DFT results

* amine-functionalized monoclinic HfO2(001) bearing 3.8 bridging NH2 and 3.8 bridging OH groups per square nanometer, Hf atom (in Cl3Hf; bonded to 3 Cl, and to N and 2 O of the surface) of the adsorbed product of the step N-H* + HfCl4 → N-HfCl3* + HCl, adsorption density 0.95 nm⁻²: PBEsol ΔSCF on r²SCAN+rVV10 geometries (remark: its lab check passed, but had no case like this; the surface is metastable, as it has a lower form; its calibration, in a metal, may not carry over; the product may have lower forms; less sure for a transition metal in a compound) binding energy E_b of the hafnium 4f7/2 level with respect to the vacuum level of the surface without adsorbates (calibrated to one measured line) 20.56 eV